tetragonal Sc2TaVO8 in I-4 (-3% biaxial strain in (001), no Poisson relaxation) was studied in r2SCAN, where its mean distance to the nearest neighbour equals 1.845 Å, its shortest distance from O to its first shell of neighbours equals 1.715 Å and its longest distance from O to its first shell of neighbours equals 2.183 Å.
triclinic Be4La2YScO10 in P1 ([001] axis strained by -3%, remaining dimensions unchanged) was studied in PBEsol, where its mean distance to the nearest neighbour equals 1.747 Å, its shortest distance from O to its first shell of neighbours equals 1.573 Å and its longest distance from O to its first shell of neighbours equals 1.681 Å.
Within PBE, RbTaF3 in Pm-3m (on the lattice of RbVF3) (remark: doubtful: a missing or small moment may come from starting with too little spin, or none) is found to have a mean distance to the nearest neighbour of 2.289 Å and a mean distance from the Ta site to its 6 nearest neighbours of 2.114 Å.
Mo3SiO4 in Imm2 (on the lattice of Ti3SiO4) was studied in PBEsol, where its mean distance to the nearest neighbour equals 2.092 Å and its mean distance from the Mo site to its first shell of neighbours equals 2.080 Å.
rhombohedral InScO3 in R3c (at the lattice parameters of GaScO3) was studied in PBE, where its mean distance to the nearest neighbour equals 2.001 Å and its mean distance from the In site to its 6 nearest neighbours equals 2.137 Å.
MgSnAs2 in R3m (+3% uniaxial strain along [0001], other dimensions held) was studied in PBE, where its mean distance to the nearest neighbour equals 2.631 Å, its shortest distance from Sn to its first shell of neighbours equals 2.591 Å and its longest distance from Sn to its first shell of neighbours equals 2.768 Å.
Within PBEsol, trigonal Hg2Zn2As2BrCl in P3m1 (at the lattice parameters of Hg2Zn2P2BrCl) is found to have a mean distance to the nearest neighbour of 2.439 Å and a mean distance from the As site to its 4 nearest neighbours of 2.375 Å.
Within PBE+D3(BJ), monoclinic HgPSe3 in C2/m (+2% biaxial strain in (001), no Poisson relaxation) is found to have a mean distance to the nearest neighbour of 2.332 Å, a shortest distance from Se to its first shell of neighbours of 2.204 Å and a longest distance from Se to its first shell of neighbours of 2.221 Å.
trigonal Zr2HfCN2 in P3m1 (at the lattice parameters of Ti2HfCN2) was studied in PBE, where its mean distance to the nearest neighbour equals 2.186 Å and its mean distance from the Zr site to its 6 nearest neighbours equals 2.199 Å.
Within PBEsol, Ta3HfC2 in P63/mmc (on the lattice of Ta3AlC2) is found to have a mean distance to the nearest neighbour of 2.273 Å and a mean distance from the Hf site to its 12 nearest neighbours of 3.002 Å.
Within PBE, tetragonal ScAg2 in I4/mmm (at the lattice parameters of ScCu2) is found to have a mean distance to the nearest neighbour of 2.715 Å and a mean distance from the Ag site to its 10 nearest neighbours of 2.729 Å.
Within PBEsol, trigonal TiSiC2 in P3m1 (+3% biaxial strain in (0001), no Poisson relaxation) is found to have a mean distance to the nearest neighbour of 1.962 Å, a shortest distance from C to its first shell of neighbours of 1.874 Å and a longest distance from C to its first shell of neighbours of 2.091 Å.
Within PBEsol, tetragonal RuIr2Si6 in I4/mmm (at the lattice parameters of RuCo2Si6) is found to have a mean distance to the nearest neighbour of 2.344 Å and a mean distance from the Ir site to its 8 nearest neighbours of 2.359 Å.
rhombohedral NiAg in R-3m ([0001] axis strained by +1.5%, remaining dimensions unchanged) was studied in PBEsol, where its mean distance to the nearest neighbour equals 2.686 Å, its shortest distance from Ni to its first shell of neighbours equals 2.686 Å and its longest distance from Ni to its first shell of neighbours equals 2.690 Å.
Within PBEsol, orthorhombic MgZn2O3 in Imm2 ([001] axis strained by +2.4%, remaining dimensions unchanged) is found to have a mean distance to the nearest neighbour of 1.985 Å, a shortest distance from O to its first shell of neighbours of 1.978 Å and a longest distance from O to its first shell of neighbours of 1.996 Å.
Within PBEsol, orthorhombic TiTaNbN3 in Pmm2 ([001] axis strained by +2%, remaining dimensions unchanged) is found to have a mean distance to the nearest neighbour of 2.191 Å, a shortest distance from Ta to its first shell of neighbours of 2.188 Å and a longest distance from Ta to its first shell of neighbours of 2.205 Å.
Within PBEsol, tetragonal Au2ZnGeS4 in I-42m (at the lattice parameters of Au2ZnSnS4) is found to have a mean distance to the nearest neighbour of 2.373 Å and a mean distance from the Ge site to its 4 nearest neighbours of 2.313 Å.
Within PBEsol, MgCdCu2O4 in Pm (remark: doubtful: the cell may not be fully relaxed) is found to have a mean distance to the nearest neighbour of 1.970 Å, a shortest distance from Mg to its first shell of neighbours of 1.976 Å and a longest distance from Mg to its first shell of neighbours of 1.995 Å.
Ge2BiAsTe5 in P3m1 (on the lattice of Ge2SbAsTe5) was studied in rev-vdW-DF2, where its mean distance to the nearest neighbour equals 2.963 Å and its mean distance from the Bi site to its 6 nearest neighbours equals 3.147 Å.
monoclinic Zn2As2O7 in C2/m (+1.5% biaxial strain in (100), no Poisson relaxation) was studied in PBE, where its mean distance to the nearest neighbour equals 1.786 Å, its shortest distance from O to its first shell of neighbours equals 1.716 Å and its longest distance from O to its first shell of neighbours equals 1.751 Å.
Within PBEsol, monoclinic SnGeSi4O12 in C2 (-2.4% biaxial strain in (001), no Poisson relaxation) is found to have a mean distance to the nearest neighbour of 1.650 Å, a shortest distance from Ge to its first shell of neighbours of 1.739 Å and a longest distance from Ge to its first shell of neighbours of 1.741 Å.
orthorhombic AlTaO4 in Cmc21 (sheared by +6.75% between the [001] and [010] axes) was studied in r2SCAN, where its mean distance to the nearest neighbour equals 1.835 Å, its shortest distance from Al to its first shell of neighbours equals 1.779 Å and its longest distance from Al to its first shell of neighbours equals 1.993 Å.
trigonal InBNP in P3m1 (at the lattice parameters of GaBNP) was studied in PBE, where its mean distance to the nearest neighbour equals 1.753 Å and its mean distance from the In site to its 3 nearest neighbours equals 2.063 Å.
orthorhombic Pd5CoSi2Ge in Amm2 ([100] axis strained by -3%, remaining dimensions unchanged) was studied in PBEsol, where its mean distance to the nearest neighbour equals 2.367 Å, its shortest distance from Ge to its first shell of neighbours equals 2.318 Å and its longest distance from Ge to its first shell of neighbours equals 2.640 Å.
orthorhombic SiCO4 in C2221 ([001] axis strained by -3.6%, remaining dimensions unchanged) was studied in PBEsol, where its mean distance to the nearest neighbour equals 1.424 Å, its shortest distance from Si to its first shell of neighbours equals 1.627 Å and its longest distance from Si to its first shell of neighbours equals 1.638 Å.
Within PBEsol, monoclinic Pt2Ni2GeSi3 in Pm (+1.6% biaxial strain in (001), no Poisson relaxation) is found to have a mean distance to the nearest neighbour of 2.365 Å, a shortest distance from Ni to its first shell of neighbours of 2.304 Å and a longest distance from Ni to its first shell of neighbours of 2.954 Å.
Within PBE, trigonal Mg2Cd2Se3Te in P3m1 (+3.6% biaxial strain in (0001), no Poisson relaxation) is found to have a mean distance to the nearest neighbour of 2.695 Å, a shortest distance from Te to its first shell of neighbours of 2.824 Å and a longest distance from Te to its first shell of neighbours of 2.910 Å.
Within r2SCAN, rock-salt NaCl in Fm-3m (remark: doubtful) is found to have a mean distance to the nearest neighbour of 2.790 Å.
GaSb-I was studied in PBEsol, where its mean distance to the nearest neighbour equals 2.648 Å, its lattice constant a equals 6.115 Å and its mean distance from the Sb site to its 4 nearest neighbours equals 2.648 Å. Measurements on it find a = 6.096 Å (300 K).
A nanosheet of VCrCl6 (in-plane εxx = εyy = +3%) was studied in PBEsol, where its mean distance to the nearest neighbour equals 2.345 Å, its height between the outermost atoms equals 2.628 Å, its shortest distance from Cr to its first shell of neighbours equals 2.342 Å and its longest distance from Cr to its first shell of neighbours equals 2.342 Å.
cubic MnRu2Si in Fm-3m (at the lattice parameters of MnCo2Si) was studied in PBEsol, where its mean distance to the nearest neighbour equals 2.407 Å and its mean distance from the Ru site to its 8 nearest neighbours equals 2.407 Å.
Within PBEsol, BaZnSeTe in R3m (on the lattice of SrZnSeTe) is found to have a mean distance to the nearest neighbour of 2.854 Å and a mean distance from the Ba site to its 6 nearest neighbours of 3.223 Å.